Relaxed structures from a DFT study of interstitial Zr at the Frank partial of vacancy type in Si (Fd-3m)

They can include metastable forms and reference structures, such as a clean host or a free molecule. Learned potentials proposed many of the starting structures, and made any amorphous part.

The defect in the dipole's cell (Si616Zr, charge +1, net moment 1 μB), relaxed in r2SCAN:
617
Lattice="21.269 -20.057 -2.2998 19.0102 20.057 1.6686 0 0 15.3992" pbc="T T T"
Si 34.043 -6.043 -0.578
Si 34.063 -3.645 -0.594
Si 29.625 -3.121 -0.6
Si 36.298 -2.785 -0.605
Si 31.874 -7.071 -0.535
Si 23.005 -13.384 -0.356
Si 23.031 -11.032 -0.362
Si 29.718 -10.597 -0.441
Si 25.26 -10.161 -0.391
Si 25.292 -7.801 -0.391
Si 20.729 -7.304 -0.355
Si 27.479 -6.784 -0.432
Si 20.721 -4.998 -0.357
Si 27.529 -4.394 -0.419
Si 22.925 -4.228 -0.362
Si 18.583 -1.135 -0.376
Si 18.455 -17.274 -0.323
Si 20.725 -16.522 -0.336
Si 20.75 -14.172 -0.333
Si 16.193 -13.319 -0.294
Si 16.201 -10.958 -0.289
Si 18.482 -10.343 -0.325
Si 18.491 -8.025 -0.335
Si 14.016 -6.881 -0.292
Si 14.031 -4.547 -0.33
Si 16.336 -4.171 -0.346
Si 22.72 -1.952 -0.309
Si 11.761 -9.714 -0.191
Si 11.727 -7.327 -0.161
Si 24.85 1.178 -0.165
Si 7.36 -6.054 -0.083
Si 24.803 -1.086 -0.126
Si 27.14 1.32 -0.07
Si 7.393 -3.636 -0.041
Si 9.662 -2.886 -0.046
Si 2.826 -0.383 0.049
Si 0.581 0.392 0.03
Si 7.313 0.439 0.133
Si 9.547 -0.347 0.241
Si 30.781 0.377 1.116
Si 33.005 -0.418 1.231
Si 30.748 -3.883 1.337
Si 32.928 -2.856 1.327
Si 13.17 -1.366 1.271
Si 39.724 -0.38 1.324
Si 37.485 0.398 1.311
Si 30.728 -6.316 1.379
Si 15.448 -1.137 1.425
Si 30.64 2.915 1.389
Si 32.907 3.663 1.38
Si 32.93 6.08 1.416
Si 26.375 -13.256 1.54
Si 26.402 -10.879 1.528
Si 28.579 -9.873 1.485
Si 28.62 -7.481 1.48
Si 24.122 -7.143 1.539
Si 26.311 -3.866 1.529
Si 15.426 1.128 1.518
Si 28.558 7.36 1.495
Si 28.523 9.745 1.524
Si 21.873 -17.287 1.586
Si 24.129 -16.489 1.575
Si 17.326 -14.122 1.622
Si 24.149 -14.126 1.565
Si 19.603 -13.423 1.595
Si 19.625 -11.084 1.594
Si 21.879 -10.318 1.567
Si 15.11 -10.095 1.643
Si 21.895 -7.986 1.563
Si 15.103 -7.751 1.628
Si 17.392 -7.244 1.592
Si 17.413 -4.947 1.578
Si 24.123 -4.817 1.551
Si 19.631 -4.229 1.572
Si 12.963 -3.655 1.593
Si 19.589 -1.924 1.558
Si 21.729 -1.151 1.616
Si 17.533 1.953 1.585
Si 23.952 4.194 1.647
Si 26.262 4.545 1.614
Si 26.275 6.886 1.594
Si 21.787 8.042 1.644
Si 21.802 10.36 1.645
Si 24.085 10.975 1.609
Si 24.097 13.338 1.623
Si 12.837 -10.645 1.716
Si 26.094 -1.581 1.727
Si 21.706 1.15 1.652
Si 23.848 1.924 1.75
Si 17.357 4.231 1.67
Si 12.774 4.425 1.736
Si 19.557 5.007 1.656
Si 19.549 7.314 1.668
Si 14.992 7.812 1.712
Si 15.025 10.172 1.717
Si 17.253 11.045 1.686
Si 17.283 13.397 1.688
Si 19.539 14.187 1.665
Si 19.568 16.537 1.675
Si 21.842 17.29 1.665
Si 8.413 -6.996 1.826
Si 10.657 -6.369 1.788
Si 10.66 -3.951 1.837
Si 12.803 6.803 1.754
Si 10.573 10.588 1.779
Si 3.98 -3.555 1.914
Si 6.25 -2.804 1.902
Si 4.001 2.798 1.949
Si 10.693 3.149 1.933
Si 6.235 3.658 1.939
Si 6.245 6.052 1.914
Si 8.421 7.055 1.88
Si 6.199 -0.39 2.033
Si 27.713 0.124 1.961
Si 3.962 0.405 1.987
Si 10.564 0.683 2.222
Si 29.729 -0.665 2.962
Si 12.602 -0.115 3.139
Si 36.29 -2.785 3.243
Si 36.335 -0.391 3.22
Si 34.103 0.41 3.181
Si 31.864 -7.045 3.306
Si 34.042 -6.041 3.273
Si 34.055 -3.646 3.255
Si 29.598 -3.134 3.25
Si 34.044 2.824 3.29
Si 36.313 3.571 3.275
Si 29.634 3.979 3.346
Si 29.717 -10.587 3.406
Si 27.482 -6.794 3.419
Si 27.519 -4.417 3.431
Si 16.439 -1.903 3.37
Si 14.222 1.585 3.441
Si 29.63 6.398 3.393
Si 31.874 7.025 3.355
Si 18.449 -17.275 3.524
Si 20.722 -16.523 3.512
Si 20.748 -14.173 3.515
Si 23.003 -13.384 3.493
Si 23.031 -11.033 3.486
Si 18.482 -10.343 3.523
Si 25.26 -10.16 3.457
Si 18.494 -8.025 3.513
Si 25.293 -7.801 3.455
Si 20.733 -7.302 3.491
Si 20.724 -4.996 3.493
Si 14.032 -4.548 3.519
Si 16.338 -4.172 3.503
Si 22.925 -4.221 3.482
Si 22.744 -1.943 3.539
Si 18.578 -1.134 3.47
Si 18.532 1.165 3.513
Si 25.18 7.766 3.524
Si 25.176 10.112 3.524
Si 27.446 10.675 3.463
Si 16.19 -13.321 3.554
Si 16.2 -10.959 3.559
Si 14.015 -6.881 3.557
Si 24.848 -1.111 3.61
Si 20.673 1.937 3.561
Si 27.328 3.679 3.551
Si 13.974 3.871 3.635
Si 20.65 4.244 3.576
Si 16.162 4.824 3.607
Si 22.865 4.972 3.565
Si 16.16 7.151 3.628
Si 22.888 7.268 3.564
Si 18.387 7.997 3.6
Si 18.405 10.33 3.605
Si 20.659 11.099 3.577
Si 13.913 13.268 3.644
Si 20.685 13.437 3.585
Si 16.141 14.138 3.619
Si 22.962 14.138 3.558
Si 16.166 16.501 3.618
Si 18.423 17.3 3.607
Si 11.761 -9.714 3.657
Si 11.727 -7.327 3.688
Si 24.838 1.155 3.693
Si 11.671 7.492 3.696
Si 11.709 9.88 3.697
Si 13.885 10.89 3.65
Si 7.36 -6.054 3.768
Si 7.393 -3.636 3.81
Si 9.661 -2.886 3.803
Si 27.116 1.387 3.822
Si 9.563 6.326 3.804
Si 2.829 -0.383 3.904
Si 0.585 0.393 3.887
Si 7.37 2.875 3.866
Si 9.55 3.895 3.853
Si 7.315 0.438 3.983
Si 9.549 -0.348 4.091
Si 30.731 0.37 4.962
Si 13.169 -1.366 5.12
Si 32.969 -0.418 5.073
Si 30.723 -6.31 5.233
Si 30.734 -3.874 5.189
Si 32.916 -2.856 5.176
Si 39.708 -0.379 5.171
Si 37.46 0.397 5.158
Si 30.626 2.913 5.233
Si 32.896 3.66 5.227
Si 28.579 -9.873 5.339
Si 28.618 -7.48 5.335
Si 15.446 -1.137 5.274
Si 32.926 6.079 5.264
Si 28.556 7.36 5.336
Si 21.87 -17.287 5.434
Si 24.127 -16.489 5.424
Si 24.148 -14.126 5.414
Si 19.602 -13.423 5.444
Si 26.375 -13.256 5.389
Si 19.625 -11.084 5.443
Si 26.402 -10.879 5.376
Si 21.879 -10.318 5.415
Si 21.895 -7.986 5.411
Si 17.392 -7.245 5.44
Si 24.122 -7.143 5.385
Si 17.414 -4.948 5.429
Si 24.122 -4.816 5.396
Si 19.633 -4.23 5.421
Si 26.309 -3.867 5.378
Si 12.962 -3.654 5.441
Si 19.587 -1.925 5.402
Si 15.428 1.128 5.371
Si 17.534 1.953 5.438
Si 26.267 6.911 5.447
Si 28.523 9.745 5.368
Si 17.325 -14.121 5.471
Si 15.11 -10.095 5.491
Si 15.103 -7.751 5.476
Si 26.093 -1.576 5.505
Si 21.726 -1.15 5.45
Si 21.67 1.151 5.496
Si 17.357 4.231 5.521
Si 23.941 4.206 5.489
Si 26.247 4.579 5.466
Si 19.557 5.007 5.507
Si 19.549 7.314 5.519
Si 21.788 8.041 5.496
Si 21.802 10.359 5.497
Si 17.254 11.044 5.537
Si 24.085 10.973 5.46
Si 24.097 13.337 5.474
Si 17.284 13.396 5.54
Si 19.54 14.186 5.517
Si 19.57 16.536 5.528
Si 21.843 17.289 5.517
Si 12.836 -10.644 5.564
Si 10.657 -6.37 5.638
Si 23.8 1.94 5.569
Si 12.776 4.421 5.587
Si 12.806 6.797 5.605
Si 14.994 7.811 5.563
Si 15.026 10.171 5.569
Si 10.568 10.605 5.624
Si 8.414 -6.999 5.676
Si 10.66 -3.952 5.686
Si 8.421 7.062 5.729
Si 3.982 -3.556 5.765
Si 6.251 -2.804 5.752
Si 27.687 0.143 5.808
Si 3.967 0.407 5.838
Si 4.002 2.8 5.799
Si 10.694 3.147 5.783
Si 6.236 3.662 5.788
Si 6.246 6.057 5.762
Si 6.202 -0.39 5.884
Si 10.564 0.682 6.072
Si 29.687 -0.645 6.842
Si 12.603 -0.117 6.99
Si 34.064 0.413 7.033
Si 31.864 -7.059 7.149
Si 34.035 -6.037 7.125
Si 34.044 -3.637 7.109
Si 29.585 -3.116 7.107
Si 36.282 -2.783 7.092
Si 36.308 -0.39 7.07
Si 34.04 2.828 7.135
Si 36.311 3.572 7.122
Si 16.437 -1.902 7.218
Si 29.627 3.992 7.189
Si 29.624 6.406 7.236
Si 31.871 7.026 7.203
Si 23.003 -13.385 7.341
Si 23.03 -11.034 7.335
Si 29.717 -10.595 7.254
Si 25.258 -10.163 7.305
Si 25.289 -7.803 7.302
Si 20.731 -7.302 7.338
Si 27.474 -6.788 7.271
Si 20.726 -4.996 7.345
Si 27.514 -4.402 7.287
Si 22.932 -4.227 7.333
Si 18.576 -1.134 7.315
Si 24.802 -1.075 7.344
Si 14.221 1.584 7.293
Si 27.448 10.669 7.313
Si 18.448 -17.274 7.372
Si 20.721 -16.523 7.36
Si 20.748 -14.173 7.363
Si 16.195 -13.314 7.404
Si 16.202 -10.954 7.408
Si 18.484 -10.34 7.372
Si 18.492 -8.023 7.362
Si 14.015 -6.882 7.406
Si 14.029 -4.548 7.368
Si 16.334 -4.172 7.35
Si 22.716 -1.952 7.381
Si 18.533 1.165 7.369
Si 20.674 1.939 7.421
Si 27.318 3.708 7.394
Si 20.649 4.245 7.429
Si 22.866 4.967 7.42
Si 22.889 7.264 7.418
Si 25.179 7.768 7.384
Si 25.175 10.114 7.379
Si 20.659 11.098 7.429
Si 20.686 13.437 7.435
Si 22.963 14.137 7.409
Si 11.761 -9.716 7.507
Si 11.726 -7.328 7.538
Si 24.764 1.185 7.521
Si 13.975 3.869 7.486
Si 16.163 4.823 7.458
Si 16.161 7.15 7.479
Si 11.67 7.494 7.54
Si 18.387 7.996 7.451
Si 11.707 9.883 7.539
Si 18.406 10.329 7.456
Si 13.883 10.892 7.5
Si 13.909 13.271 7.496
Si 16.138 14.14 7.469
Si 16.16 16.504 7.467
Si 18.419 17.301 7.456
Si 7.361 -6.055 7.617
Si 27.027 1.426 7.616
Si 7.394 -3.637 7.659
Si 9.662 -2.887 7.653
Si 2.827 -0.383 7.749
Si 0.582 0.392 7.73
Si 7.371 2.875 7.715
Si 9.55 3.895 7.701
Si 9.563 6.327 7.652
Si 7.316 0.439 7.833
Si 9.55 -0.348 7.941
Si 30.657 0.44 8.84
Si 32.92 -0.393 8.94
Si 30.75 -3.904 9.008
Si 32.907 -2.838 9.033
Si 13.172 -1.367 8.972
Si 39.709 -0.379 9.013
Si 37.463 0.399 8.996
Si 30.726 -6.327 9.075
Si 15.449 -1.138 9.126
Si 30.64 2.953 9.072
Si 32.91 3.68 9.074
Si 32.932 6.09 9.113
Si 26.373 -13.263 9.238
Si 26.396 -10.888 9.224
Si 28.575 -9.885 9.186
Si 28.615 -7.495 9.175
Si 24.115 -7.156 9.233
Si 26.3 -3.865 9.24
Si 19.579 -1.924 9.248
Si 15.426 1.127 9.223
Si 28.559 7.352 9.192
Si 28.523 9.74 9.221
Si 21.868 -17.289 9.282
Si 24.126 -16.492 9.272
Si 17.327 -14.119 9.32
Si 24.145 -14.13 9.263
Si 19.603 -13.423 9.293
Si 19.624 -11.085 9.292
Si 21.877 -10.322 9.264
Si 15.11 -10.096 9.342
Si 21.886 -7.989 9.259
Si 15.102 -7.752 9.326
Si 17.392 -7.245 9.29
Si 17.407 -4.948 9.276
Si 24.116 -4.828 9.259
Si 19.624 -4.23 9.266
Si 12.963 -3.655 9.292
Si 25.91 -1.547 9.286
Si 21.717 -1.146 9.296
Si 17.532 1.952 9.292
Si 23.947 4.197 9.346
Si 26.257 4.564 9.333
Si 26.27 6.902 9.306
Si 21.788 8.04 9.348
Si 21.803 10.358 9.348
Si 24.085 10.975 9.314
Si 24.098 13.338 9.326
Si 12.835 -10.645 9.415
Si 21.672 1.153 9.36
Si 17.357 4.23 9.372
Si 12.775 4.423 9.436
Si 19.557 5.007 9.359
Si 19.549 7.314 9.37
Si 14.993 7.811 9.412
Si 15.025 10.171 9.418
Si 17.253 11.044 9.387
Si 17.283 13.397 9.388
Si 19.539 14.186 9.366
Si 19.569 16.537 9.376
Si 21.842 17.289 9.365
Si 8.414 -7 9.526
Si 10.657 -6.371 9.488
Si 10.66 -3.952 9.536
Si 27.851 0.237 9.504
Si 23.809 1.928 9.45
Si 12.804 6.801 9.453
Si 10.569 10.596 9.469
Si 3.981 -3.555 9.614
Si 6.25 -2.804 9.601
Si 4.001 2.799 9.648
Si 10.694 3.149 9.632
Si 6.235 3.659 9.636
Si 6.245 6.053 9.61
Si 8.421 7.057 9.579
Si 6.2 -0.39 9.732
Si 3.965 0.406 9.685
Si 10.565 0.682 9.922
Si 29.842 -0.549 10.831
Si 12.603 -0.117 10.84
Si 36.287 -2.781 10.939
Si 36.326 -0.387 10.909
Si 34.09 0.421 10.873
Si 31.869 -7.052 11.001
Si 34.041 -6.036 10.971
Si 34.051 -3.637 10.953
Si 29.644 -3.3 10.977
Si 34.043 2.837 10.986
Si 36.313 3.574 10.972
Si 29.717 -10.593 11.105
Si 27.43 -6.907 11.122
Si 27.536 -4.566 11.134
Si 16.442 -1.903 11.072
Si 14.22 1.585 11.144
Si 29.65 3.973 11.059
Si 29.627 6.393 11.096
Si 31.874 7.024 11.056
Si 18.448 -17.277 11.223
Si 20.719 -16.528 11.211
Si 20.742 -14.18 11.214
Si 22.996 -13.399 11.192
Si 23.015 -11.052 11.186
Si 18.486 -10.339 11.223
Si 25.242 -10.202 11.157
Si 18.492 -8.023 11.213
Si 25.244 -7.856 11.156
Si 20.729 -7.305 11.19
Si 20.706 -5.001 11.191
Si 14.03 -4.549 11.219
Si 16.336 -4.172 11.202
Si 22.908 -4.24 11.177
Si 22.685 -1.969 11.224
Si 18.582 -1.135 11.171
Si 18.53 1.164 11.222
Si 27.343 3.654 11.245
Si 25.181 7.765 11.236
Si 25.177 10.112 11.23
Si 27.448 10.669 11.163
Si 16.205 -13.306 11.255
Si 16.207 -10.949 11.259
Si 14.016 -6.883 11.257
Zr 27.508 -1.746 11.27
Si 24.753 -1.082 11.315
Si 20.67 1.939 11.278
Si 13.974 3.87 11.336
Si 20.651 4.244 11.28
Si 16.162 4.823 11.308
Si 22.869 4.963 11.273
Si 16.16 7.15 11.328
Si 22.89 7.261 11.269
Si 18.386 7.997 11.301
Si 18.405 10.329 11.306
Si 13.883 10.892 11.349
Si 20.659 11.098 11.278
Si 13.91 13.271 11.343
Si 20.685 13.437 11.285
Si 16.138 14.14 11.316
Si 22.963 14.138 11.259
Si 16.16 16.504 11.313
Si 18.418 17.301 11.303
Si 11.761 -9.716 11.358
Si 11.727 -7.329 11.388
Si 24.851 1.178 11.375
Si 11.669 7.495 11.391
Si 11.706 9.885 11.389
Si 7.36 -6.055 11.467
Si 7.393 -3.637 11.509
Si 9.662 -2.887 11.503
Si 27.149 1.325 11.48
Si 9.563 6.326 11.502
Si 2.826 -0.383 11.597
Si 0.58 0.392 11.577
Si 7.369 2.875 11.565
Si 9.549 3.895 11.551
Si 7.314 0.439 11.682
Si 9.548 -0.348 11.79
Si 13.172 -1.367 12.821
Si 33.035 -0.401 12.809
Si 37.468 0.397 12.847
Si 30.868 0.498 12.753
Si 30.741 -6.347 12.942
Si 30.78 -3.936 12.921
Si 32.933 -2.845 12.884
Si 39.713 -0.379 12.864
Si 32.934 3.697 12.933
Si 28.576 -9.886 13.039
Si 28.621 -7.496 13.042
Si 15.449 -1.137 12.976
Si 30.678 2.974 12.977
Si 32.945 6.102 12.966
Si 28.56 7.352 13.042
Si 21.869 -17.288 13.134
Si 24.126 -16.492 13.124
Si 24.145 -14.13 13.115
Si 19.605 -13.423 13.145
Si 26.373 -13.263 13.091
Si 19.623 -11.085 13.144
Si 26.398 -10.888 13.079
Si 21.876 -10.324 13.117
Si 21.883 -7.992 13.114
Si 17.393 -7.244 13.141
Si 24.111 -7.161 13.092
Si 17.41 -4.947 13.129
Si 24.094 -4.834 13.09
Si 19.627 -4.228 13.122
Si 26.282 -3.9 13.084
Si 12.963 -3.655 13.142
Si 19.588 -1.923 13.107
Si 15.425 1.128 13.074
Si 17.532 1.951 13.145
Si 26.276 6.884 13.147
Si 28.523 9.74 13.071
Si 17.33 -14.119 13.173
Si 15.112 -10.093 13.193
Si 15.104 -7.75 13.177
Si 21.731 -1.151 13.159
Si 21.701 1.149 13.197
Si 17.357 4.23 13.222
Si 23.952 4.193 13.197
Si 26.263 4.54 13.174
Si 19.557 5.007 13.209
Si 19.549 7.314 13.22
Si 21.788 8.039 13.197
Si 21.803 10.358 13.197
Si 17.253 11.045 13.236
Si 24.085 10.975 13.162
Si 24.097 13.338 13.175
Si 17.283 13.397 13.237
Si 19.538 14.188 13.214
Si 19.568 16.538 13.224
Si 21.841 17.29 13.214
Si 12.839 -10.643 13.266
Si 10.657 -6.371 13.338
Si 25.897 -1.594 13.327
Si 23.844 1.922 13.291
Si 12.774 4.424 13.286
Si 12.804 6.801 13.303
Si 14.992 7.811 13.261
Si 15.024 10.171 13.266
Si 10.569 10.601 13.32
Si 8.414 -6.999 13.375
Si 10.66 -3.952 13.386
Si 8.421 7.058 13.429
Si 3.98 -3.554 13.463
Si 6.25 -2.803 13.451
Si 27.786 0.027 13.466
Si 3.963 0.406 13.534
Si 4 2.799 13.498
Si 10.693 3.148 13.482
Si 6.234 3.66 13.487
Si 6.245 6.054 13.461
Si 6.199 -0.39 13.581
Si 10.563 0.682 13.771
Si 29.803 -0.651 14.538
Si 12.6 -0.118 14.689
Si 34.142 0.415 14.746
Si 36.361 -0.392 14.777
Si 34.056 2.83 14.842
Si 36.321 3.575 14.827
Si 16.442 -1.902 14.921
Si 29.64 3.999 14.915
Si 31.876 7.028 14.907
Si 14.215 1.585 14.992
Si 29.628 6.41 14.952
Si 27.448 10.669 15.013
Si 18.547 1.165 15.067
Si 20.692 1.935 15.12
Si 27.342 3.635 15.088
Si 20.654 4.241 15.127
Si 22.871 4.962 15.122
Si 22.892 7.26 15.117
Si 25.184 7.758 15.078
Si 18.385 7.998 15.15
Si 25.178 10.107 15.075
Si 20.658 11.1 15.126
Si 20.684 13.439 15.133
Si 22.962 14.139 15.108
Si 13.973 3.871 15.185
Si 16.161 4.824 15.157
Si 16.159 7.151 15.177
Si 11.668 7.496 15.241
Si 11.706 9.885 15.24
Si 18.404 10.33 15.155
Si 13.883 10.892 15.197
Si 13.911 13.27 15.191
Si 16.139 14.141 15.166
Si 16.162 16.504 15.163
Si 18.42 17.301 15.153
Si 7.369 2.875 15.415
Si 9.549 3.895 15.401
Si 9.562 6.326 15.352
